- a-SiCN:H (39 at.% H, Si₃₆N₂₂C₂₈H₅₄), reaction Si-C + H2O → Si-OH + H-C of one molecule with one Si-C bond, at one 1.85 Å bond picked as typical, with the attacked Si bonded to 1 H, 1 N and 2 C, and the leaving C to 1 H and 3 Si at angles of 106°, 110° and 116° to the bond, at the transition state: r²SCAN+rVV10 (remark: the glass is a bond-switching model) net charge on the attacked Si by Bader partitioning 2.90 e, Bader charge q(C) of the leaving atom -1.93 e, q_Bader(O of the molecule) -1.35 e, Bader charge of the transferred hydrogen 0.36 e